At the DFT (PBEsol) level, monoclinic Sc2FeSiGe (C2/m) shows a volume of 16.1 Å³ per atom. At the DD-r2SCANH level, monoclinic InAlSe3 (Cc) shows a calculated band gap of 2.49 eV. According to MGGAC, ScGeBiTe4 (R3m) has a mean electron mass of 0.67 electron masses. According to DFT (PBEsol), the (100) surface of Ag4Al5 (P-1) (4.0 Å film) has a work function of 4.38 eV. At the DFT (PBEsol) level, the monoclinic ordered MoSi0.5Ge1.5 (010) surface (Cm) (8.2 Å thin film) shows a work function of 4.76 eV. According to DFT (PBEsol), the tetragonal FeCo5Al4 (110) surface (P4/mmm) (8.0 Å thin film) has a work function of 4.96 eV. At the BEEF-vdW level, the tetragonal Ta8Ni (110) surface (I4/mmm) (13.5 Å thin film) shows a density of states within about 0.2 eV of the Fermi level of 1.123 states/eV per atom. At the hybrid DFT (HSE06) level, a neutral vacant antimony site in tetragonal CrPt6Sb (P4/mmm) (vs. pure elements, 32 atoms/cell) (remark: doubtful: it includes the strain energy of another functional's geometry) shows a defect formation energy of 2.61 eV. At the r2SCAN+D3(BJ)-ATM level, the double perovskite strontium yttrium tantalate (010) surface (5.9 Å thin film) shows a surface energy of 1.33 J/m². At the DFT (r2SCAN) level, a two-dimensional crystal of monoclinic ordered Zr0.5Ti0.5Se2 (C2/m) (1L) shows an ionization potential of 5.62 eV. At the optPBE-vdW level, Au substituting for Zn in CdZnSi2As4 (I-4) (1 in 8) (remark: doubtful) shows a net spin moment of the cell of 0.214 μB and a largest spin moment on one atom of 0.029 μB. According to DFT (r2SCAN), neutral magnesium on the gold site (site 3 of 3) in tetragonal Ba2MgAu4Ge3 (P-4m2) (30 atoms/cell) has a density of states within about 0.4 eV of the Fermi level of 0.431 states/eV per atom. At the hybrid DFT (HSE06) level, a neutral Sb vacancy in Hf3Pd4Bi2Sb2 (Fmm2) (33-atom cell) shows a calculated gap between filled and empty levels of 0.000 eV. At the DFT (PBEsol) level, the trigonal Pt2AgTe3 (0001) surface (P-3m1) (5.2 Å thin film) shows a surface energy of 0.26 J/m². At the r2SCAN+SOC level, the hexagonal TaW2MoN4 (11-20) surface (P-6m2) (4.3 Å thin film) shows a density of states within about 0.2 eV of the Fermi level of 0.495 states/eV per atom. At the HSE12 level, the orthorhombic Y2Ni2Sn (010) surface (Immm) (5.6 Å thin film) shows a calculated band gap of 0.00 eV. At the DFT (PBEsol) level, trigonal SrSn2Te3 (P-3m1) shows a volume of 33.1 Å³ per atom. According to hybrid DFT (HSE06), a neutral interstitial lithium atom in trigonal CsCrVCl6 (P312) (27 atoms/cell) (remark: doubtful) has a calculated widest gap near the Fermi level of 1.796 eV. According to r2SCAN+SOC, a hafnium dopant on a zirconium site (site 1 of 3) in monoclinic Zr5Ga2C3 (C2/m) (sublattice concentration 1/15) has a density of states within about 0.4 eV of the Fermi level of 0.294 states/eV per atom. At the hybrid DFT (HSE06) level, a nitrogen dopant on an oxygen site (site 1 of 5) in orthorhombic Sr4Ti4O11 (Pmm2) (sublattice concentration 1/22) shows a density of states within about 0.4 eV of the Fermi level of 0.164 states/eV per atom, a spin polarisation near the Fermi level of 37.94 %, a net spin moment of the cell of 2.942 μB and a largest spin moment on one atom of 0.206 μB. According to hybrid DFT (HSE06), the tetragonal Cu4MnSe4 (001) surface (I-42m) (22.2 Å thin film) has a net moment of 0.34 μB per atom. According to DFT (PBEsol), a slab model of the (100) surface of NbPt6Ni2 (roughly 11 angstroms thick, using the ordered phase's crystallographic axes, outermost platinum atoms replaced by gold) has a mean distance to the nearest neighbour of 2.623 Å, a height between the outermost atoms of 10.21 Å and a distance from a replaced site to the nearest atom of the rest of the film of 2.684 Å. At the DFT (LDA) level, a tin dopant on an antimony site (next to 4 Ga) in tetragonal InGa4As2Sb3 (I-4m2) (sublattice concentration 1/15) (remark: doubtful: it includes the strain energy of another functional's geometry) shows a substitution energy of 0.76 eV. According to DFT (r2SCAN), cubic V6GeAs (Pm-3) has a volume of 13.2 Å³ per atom.